r2SCAN meta-GGA run on KHg2 (Imma), (100) surface, 5.1 Å film (remark: doubtful) finished: work function = 2.79 eV
WC run on VCrBr₆, isolated sheet finished: work function = 5.73 eV
DFT-LDA run on Ti2SiGe, (010) film, about 7 Å thick (on the ordered crystal's own axes), with Pb for the outermost Ge finished: work function = 4.40 eV
r2SCAN meta-GGA run on Sn₃H, isolated sheet, Cl substitution at the outermost H sites (remark: doubtful) finished: work function = 6.49 eV
rSCAN run on NbCo₃ (P6₃/mmc, hexagonal), (0001) surface, t_film = 6.2 Å finished: work function = 5.09 eV
DFT (PBE) run on ScNbC2 (R-3m), (11-20) surface, 6.4 Å film finished: work function = 3.35 eV
DFT-LDA run on MoN (P6₃/mmc, hexagonal), (112̄0) surface, t_film = 4.2 Å finished: work function = 4.34 eV [experiment: MoN (phase not stated): work function 5.33 eV (capacitor top electrode material)]
DFT (PBEsol) run on orthorhombic NiGe, (100) surface, t_film = 7.9 Å finished: work function = 4.52 eV
DFT (PBEsol) run on Ga3As2Sb (I-4m2), (100) surface, 6.2 Å film (remark: doubtful) finished: work function = 4.73 eV
DFT (PBE) run on HfPtSi₂ (Pmn2₁, orthorhombic), (100) surface, t_film = 6.2 Å finished: work function = 4.37 eV
DFT-LDA run on HfSnSe2Te2 (Pm), sheet, 2 layers (remark: doubtful) finished: work function = 5.37 eV
rev-vdW-DF2 run on NbAs (I4₁md, tetragonal), (100) surface, t_film = 8.6 Å finished: work function = 4.74 eV
DFT (PBE) run on ordered IrPdGe₀.₅Si₀.₅ (P3m1, trigonal), (112̄0) surface, t_film = 4.1 Å finished: work function = 4.83 eV
DFT (PBEsol) run on TiVO₄ (Cmmm, orthorhombic), (010) surface, t_film = 6.5 Å finished: work function = 5.19 eV
DFT (PBE) run on FeB-type YNi (Pnma, orthorhombic), (010) surface, t_film = 8.1 Å finished: work function = 2.68 eV
DFT (PBE) run on AuSn, (101̄0) slab, thickness ≈ 8 Å, Cu substituted for the outermost Sn finished: work function = 4.82 eV
r2SCAN meta-GGA run on PtNi₃Al₄ (Cmmm, orthorhombic), (100) surface, t_film = 11.6 Å finished: work function = 4.36 eV
DFT (PBEsol) run on Mn₂CoPd (P4/mmm, tetragonal), (110) surface, t_film = 8.3 Å finished: work function = 4.65 eV
DFT (PBEsol) run on C49 TiSi2 (Cmcm), (001) surface, 5.3 Å film finished: work function = 4.52 eV [experiment: TiSi2 (Fddd): work function 3.95 eV]
DFT (PBE) run on Cu3Au-type La₃In, (111) surface, t_film = 5.9 Å finished: work function = 3.08 eV
r2SCAN meta-GGA run on B20 RuSi, (001) surface, t_film = 9.3 Å finished: work function = 4.60 eV
r2SCAN meta-GGA run on MoRuSi (F-43m), (110) surface, 8.1 Å film finished: work function = 4.38 eV
DFT-LDA run on β-WP₂, (010) surface, t_film = 5.5 Å finished: work function = 5.21 eV
DFT (PBEsol) run on NbCu (P6₃/mmc, hexagonal), (112̄0) surface, t_film = 8.0 Å finished: work function = 4.74 eV
DFT (PBE) run on VNbO₄ (Imm2, orthorhombic), (100) surface, t_film = 8.0 Å finished: work function = 4.33 eV
DFT (PBE) run on Sn2AsI (R-3m), (11-20) surface, 6.4 Å film finished: work function = 4.26 eV
DFT-LDA run on PtNiSi₂ (Pmc2₁, orthorhombic), (010) surface, t_film = 17.4 Å finished: work function = 4.78 eV
PBE+D3(BJ) run on Hf2ZrSe4Te2 (C2/m), sheet, 2 layers finished: work function = 4.98 eV
DFT (PBEsol) run on TiNbRu2 (P4/mmm), (110) surface, 8.6 Å film finished: work function = 4.54 eV
DFT (PBE) run on Ta3Nb (Cmmm), (010) surface, 9.4 Å film finished: work function = 4.72 eV
RPBE run on MgCuAs (P4/nmm, tetragonal), (001) surface, t_film = 6.3 Å (remark: doubtful) finished: work function = 3.30 eV
optB88-vdW run on NbMo₃O₈, isolated sheet finished: work function = 7.71 eV